Simulation summary

r²SCAN gives ScRuSn2 (I4/mmm) a Sc 3d electron count per atom (filled states) of 1.8, a mean energy of the filled scandium 3d states measured from the Fermi level of -2.25 eV, a Ru 4d electron count per atom (filled states) of 7.6, a mean energy of the filled ruthenium 4d states measured from the Fermi level of -2.22 eV, a Sn 5s electron count per atom (filled states) of 1.5 and a mean energy of the filled tin 5s states measured from the Fermi level of -7.49 eV.

r²SCAN+U gives MgMoF5 (P21/c) a Mo 4d electron count per atom (filled states) of 3.8, an occupied Mo 4d band centre relative to the VBM of -2.57 eV, a F 2p electron count per atom (filled states) of 5.7 and an occupied F 2p band centre relative to the VBM of -4.53 eV.

r²SCAN gives Fe2Co3Ni2 (C2/m) a Fe 3d electron count per atom (filled states) of 6.7, a mean energy of the filled iron 3d states measured from the Fermi level of -3.16 eV, a Co 3d electron count per atom (filled states) of 7.8, a mean energy of the filled cobalt 3d states measured from the Fermi level of -2.70 eV, a Ni 3d electron count per atom (filled states) of 8.8 and a mean energy of the filled nickel 3d states measured from the Fermi level of -2.38 eV.

r²SCAN predicts that Sr3Ag9Al2 (Immm) has an Ag 4d electron count per atom (filled states) of 9.9, a mean energy of the filled silver 4d states measured from the Fermi level of -4.98 eV, an Al 3p electron count per atom (filled states) of 2.7 and a mean energy of the filled aluminum 3p states measured from the Fermi level of -2.62 eV.

r²SCAN predicts that MgHf5Pd6 (Immm) has a Hf 5d electron count per atom (filled states) of 2.9, a mean energy of the filled hafnium 5d states measured from the Fermi level of -2.87 eV, a Pd 4d electron count per atom (filled states) of 9.2 and a mean energy of the filled palladium 4d states measured from the Fermi level of -4.03 eV.

r²SCAN predicts that Ba2Ga2Ge2P (C2/m) has a Ba 5p electron count per atom (filled states) of 5.9, a mean energy of the filled barium 5p states measured from the Fermi level of -14.08 eV, a Ga 4s electron count per atom (filled states) of 1.3, a mean energy of the filled gallium 4s states measured from the Fermi level of -6.48 eV, a Ga 4p electron count per atom (filled states) of 2.1 and a Ge 4s electron count per atom (filled states) of 1.5.

r²SCAN gives K2Ga2Sn (I4/mmm) a Sn 5s electron count per atom (filled states) of 1.5, a mean energy of the filled tin 5s states measured from the Fermi level of -7.00 eV, a Sn 5p electron count per atom (filled states) of 3.0 and a mean energy of the filled tin 5p states measured from the Fermi level of -2.28 eV.

r²SCAN predicts that MgNi2Zn2 (P4/mbm) has a Ni 3d electron count per atom (filled states) of 9.1, a mean energy of the filled nickel 3d states measured from the Fermi level of -1.67 eV, a Zn 3d electron count per atom (filled states) of 10 and a mean energy of the filled zinc 3d states measured from the Fermi level of -7.37 eV.

r²SCAN predicts that Ni8Ge2Si (Immm) has a Si 3p electron count per atom (filled states) of 3.1 and a mean energy of the filled silicon 3p states measured from the Fermi level of -4.92 eV.

r²SCAN gives Ca3Y2TaN6 (C2/m) an Y 4d electron count per atom (filled states) of 1.4, a mean energy of the filled yttrium 4d states measured from the Fermi level of -1.87 eV, a Ta 5d electron count per atom (filled states) of 2.7, a mean energy of the filled tantalum 5d states measured from the Fermi level of -2.63 eV, a N 2p electron count per atom (filled states) of 4.4 and a mean energy of the filled nitrogen 2p states measured from the Fermi level of -1.54 eV.

r²SCAN predicts that TaWMo6 (P4/mmm) has a Ta 5d electron count per atom (filled states) of 3.9, a mean energy of the filled tantalum 5d states measured from the Fermi level of -2.61 eV, a W 5d electron count per atom (filled states) of 4.8, a mean energy of the filled tungsten 5d states measured from the Fermi level of -2.92 eV, a Mo 4d electron count per atom (filled states) of 5.2 and a mean energy of the filled molybdenum 4d states measured from the Fermi level of -2.79 eV.

r²SCAN+U predicts that K3Ra2UO6 (C2/m) has a K 3p electron count per atom (filled states) of 5.9, an occupied K 3p band centre relative to the VBM of -14.07 eV, a U 6d electron count per atom (filled states) of 1.7, an occupied U 6d band centre relative to the VBM of -3.36 eV, a U 5f electron count per atom (filled states) of 2.6 and an occupied U 5f band centre relative to the VBM of -1.40 eV.

r²SCAN+rVV10 gives C11H10ClNO3 (P2_1) a C 2p electron count per atom (filled states) of 2.7, an occupied C 2p band centre relative to the VBM of -4.98 eV, a H 1s electron count per atom (filled states) of 0.6, an occupied H 1s band centre relative to the VBM of -5.85 eV, an O 2p electron count per atom (filled states) of 4.7 and an occupied O 2p band centre relative to the VBM of -3.84 eV.

r²SCAN gives breyite (CaSiO3) (P-1) a Si 3p electron count per atom (filled states) of 0.9, an occupied Si 3p band centre relative to the VBM of -4.02 eV, an O 2p electron count per atom (filled states) of 5.2 and an occupied O 2p band centre relative to the VBM of -2.19 eV.

r²SCAN+rVV10 gives TlReOBr4 (C2/m) an O 2p electron count per atom (filled states) of 4.7, a mean energy of the filled oxygen 2p states measured from the Fermi level of -5.69 eV, a Br 4p electron count per atom (filled states) of 5.2 and a mean energy of the filled bromine 4p states measured from the Fermi level of -3.02 eV.

r²SCAN+rVV10 predicts that Pb2CdO2F2 (C2/m) has an O 2p electron count per atom (filled states) of 5.0, an occupied O 2p band centre relative to the VBM of -2.24 eV, a F 2p electron count per atom (filled states) of 5.7 and an occupied F 2p band centre relative to the VBM of -3.65 eV.

r²SCAN gives Mg2Rh3In2 (R-3m) a Rh 4d electron count per atom (filled states) of 8.7, a mean energy of the filled rhodium 4d states measured from the Fermi level of -2.08 eV, an In 5s electron count per atom (filled states) of 1.2, a mean energy of the filled indium 5s states measured from the Fermi level of -6.13 eV, an In 5p electron count per atom (filled states) of 2.2 and a mean energy of the filled indium 5p states measured from the Fermi level of -3.20 eV.

r²SCAN predicts that ZnSi2P3 (Imm2) has a Zn 3d electron count per atom (filled states) of 10, a mean energy of the filled zinc 3d states measured from the Fermi level of -8.16 eV, a Si 3p electron count per atom (filled states) of 2.5, a P 3p electron count per atom (filled states) of 3.9 and a mean energy of the filled phosphorus 3p states measured from the Fermi level of -4.80 eV.

r²SCAN+rVV10 predicts that RbHBrF (Cm) has a F 2p electron count per atom (filled states) of 5.6 and an occupied F 2p band centre relative to the VBM of -4.52 eV.

r²SCAN gives Pd9AuSn2 (P4/mmm) a Sn 5p electron count per atom (filled states) of 2.4 and a mean energy of the filled tin 5p states measured from the Fermi level of -4.25 eV.

r²SCAN predicts that Mn3SiN (Cmcm) has a Mn 3d electron count per atom (filled states) of 5.7, a mean energy of the filled manganese 3d states measured from the Fermi level of -2.85 eV, a Si 3p electron count per atom (filled states) of 3.2, a mean energy of the filled silicon 3p states measured from the Fermi level of -4.08 eV, a N 2p electron count per atom (filled states) of 4.3 and a mean energy of the filled nitrogen 2p states measured from the Fermi level of -5.95 eV.

r²SCAN predicts that Ho2PdGe6 (Amm2) has a Ho 5d electron count per atom (filled states) of 2.2, a mean energy of the filled holmium 5d states measured from the Fermi level of -2.88 eV, a Pd 4d electron count per atom (filled states) of 9.2, a mean energy of the filled palladium 4d states measured from the Fermi level of -4.38 eV, a Ge 4s electron count per atom (filled states) of 1.4 and a mean energy of the filled germanium 4s states measured from the Fermi level of -8.76 eV.

r²SCAN+rVV10 predicts that Cs3PaSe8 (I-42m) has a Cs 5p electron count per atom (filled states) of 6.0, an occupied Cs 5p band centre relative to the VBM of -8.25 eV, a Pa 6d electron count per atom (filled states) of 2.8, a Pa 5f electron count per atom (filled states) of 1.7, an occupied Pa 5f band centre relative to the VBM of -1.38 eV and a Se 4p electron count per atom (filled states) of 4.4.

r²SCAN gives ordered TiGe0.5Si0.5 (P2_1/m) a Ti 3d electron count per atom (filled states) of 3.1, a mean energy of the filled titanium 3d states measured from the Fermi level of -1.96 eV, a Ge 4s electron count per atom (filled states) of 1.3, a mean energy of the filled germanium 4s states measured from the Fermi level of -9.52 eV, a Ge 4p electron count per atom (filled states) of 3.0 and a mean energy of the filled germanium 4p states measured from the Fermi level of -3.81 eV.

r²SCAN gives HfTiGe4 (Amm2) a Ge 4p electron count per atom (filled states) of 2.8 and a mean energy of the filled germanium 4p states measured from the Fermi level of -4.21 eV.

r²SCAN gives Ca3AuZn2 (P4/mmm) an Au 5d electron count per atom (filled states) of 9.9, a mean energy of the filled gold 5d states measured from the Fermi level of -4.67 eV, a Zn 3d electron count per atom (filled states) of 10 and a mean energy of the filled zinc 3d states measured from the Fermi level of -7.18 eV.

r²SCAN+rVV10 gives RbPbPSe4 (P2_1/m) a Rb 4p electron count per atom (filled states) of 6.0, an occupied Rb 4p band centre relative to the VBM of -10.52 eV, a Pb 6s electron count per atom (filled states) of 2.0, an occupied Pb 6s band centre relative to the VBM of -6.80 eV, a Pb 6p electron count per atom (filled states) of 1.5 and a P 3p electron count per atom (filled states) of 2.9.

r²SCAN gives C15 LaRu2 (Fd-3m) a La 5d electron count per atom (filled states) of 2.3, a mean energy of the filled lanthanum 5d states measured from the Fermi level of -2.29 eV, a La 4f electron count per atom (filled states) of 0.2, a mean energy of the filled lanthanum 4f states measured from the Fermi level of -1.42 eV, a Ru 4d electron count per atom (filled states) of 7.2 and a mean energy of the filled ruthenium 4d states measured from the Fermi level of -2.09 eV.

r²SCAN+U gives Cu2V3W(PO4)6 (P1) a P 3p electron count per atom (filled states) of 1.0, a mean energy of the filled phosphorus 3p states measured from the Fermi level of -7.18 eV, an O 2p electron count per atom (filled states) of 5.0 and a mean energy of the filled oxygen 2p states measured from the Fermi level of -5.03 eV.

r²SCAN+U gives PbCrSbO6 (P-31c) a Sb 5s electron count per atom (filled states) of 0.7, an occupied Sb 5s band centre relative to the VBM of -8.56 eV, a Sb 5p electron count per atom (filled states) of 1.0, an occupied Sb 5p band centre relative to the VBM of -5.30 eV, an O 2p electron count per atom (filled states) of 5.0 and an occupied O 2p band centre relative to the VBM of -3.28 eV.

r²SCAN+U predicts that CaFeTi(PO4)3 (R3c) has an O 2p electron count per atom (filled states) of 5.1 and an occupied O 2p band centre relative to the VBM of -3.02 eV.

r²SCAN gives Y3Pt8In (R3m) an Y 4d electron count per atom (filled states) of 2.0, a mean energy of the filled yttrium 4d states measured from the Fermi level of -3.26 eV, a Pt 5d electron count per atom (filled states) of 8.9, a mean energy of the filled platinum 5d states measured from the Fermi level of -3.58 eV, an In 5s electron count per atom (filled states) of 1.3 and a mean energy of the filled indium 5s states measured from the Fermi level of -5.59 eV.